Simulation summary

Ge4SeTe3 (space group R3m, #160) / PET-OMAD-S (machine-learned potential) / shear modulus (Hill average): 25.26 GPa / Young's modulus (Hill average): 62.66 GPa / elastic constant C11: 82.36 GPa / elastic constant C12: 21.20 GPa / elastic constant C13: 29.87 GPa / elastic constant C33: 45.72 GPa
In2Sb2Se3Te3 (space group Imm2) / PET-OMat-S (machine-learned potential) / energy of formation: -0.2 eV/atom
Ge3N8Si3 (space group P-6, #174), neutral vacancy on the N sublattice (next to 2 Ge and 1 Si), 28-atom supercell, referenced to the pure elements / PBE / defect formation energy: 2.7 eV
actinium mononitride (AcN) (space group P63mc, #186), Si incorporated on the N sublattice, x_Si = 8.33% / r2SCAN / lattice constant a: 4.326 Å / lattice constant c: 6.395 Å / mean distance from the doped site to its 4 nearest neighbours: 3.014 Å / change in volume per atom: 3.853 %